{"compound": "Zr3As", "space_group": "P4_2/n, no. 86", "method": "r2SCAN+rVV10", "bulk modulus [GPa]": 126}
{"compound": "(31-1)-oriented Dy3Sc2S7 surface", "space_group": "C2/m, no. 12", "method": "r2SCAN", "work function [eV]": 3.14}
{"compound": "n = 3 Ruddlesden–Popper Sr4Ti3O10", "method": "r2SCAN", "remark": "without LO-TO splitting", "top optical phonon [cm⁻¹]": 737}
{"compound": "Ag16Cd7TiSi8O32", "space_group": "P1, no. 1", "method": "HSE06", "calculated band gap [eV]": 0.98}